DFT results

| Crystal | Space group | System | Theory | Remark | Result |
|---|---|---|---|---|---|
| hexagonal Y3Co2Zn4 | P-6 | - | DFT (PBEsol) | - | electronic DOS in a window of about ±0.2 eV centered on the Fermi energy 0.778 states/eV per atom |
| cubic TlYbF3 | Pm-3m | at the lattice parameters of CsYbF3 | HSE06 hybrid DFT | 4f levels left out | theoretical energy gap 5.71 eV |
| monoclinic Fe2Co7Ni3 | Cm | - | DFT (PBEsol) | - | cell parameter a 12.85 Å; lattice constant b 2.455 Å; unit-cell parameter c 8.013 Å; D_calc 9.203 g/cm³; average nearest-neighbor distance ⟨dNN⟩ 2.439 Å; conventional unit cell angle β 90.13 deg |
| rhombohedral cobalt metastannate | R-3 | - | PBEsol+DMFT | - | largest long-lived d-shell local moment in the paramagnetic state 2.888 μ_B; largest instantaneous d-shell magnetic moment 2.909 μ_B |
| tetragonal Pb4SnS3Se2 | I4/mmm | under 4 GPa | r2SCAN+SOC | - | theoretical minimum direct band gap 0.210 eV |
| tetragonal FeAg12In3 | P4/mmm | - | DFT (PBEsol) | - | magnetization M 0.18 μB per atom |
| tetragonal CrRh2Pb | I4/mmm | - | r2SCAN meta-GGA | - | magnetization M 0.00 μB per atom |
| monoclinic AgLiWO4 | C2 | C2 atomic arrangement | PET-OMAD-S (machine-learned potential) | - | highest Γ-point phonon frequency of the simulation cell 884.4 cm-1; ΔE relative to the I-4 configuration 259.0 meV per atom |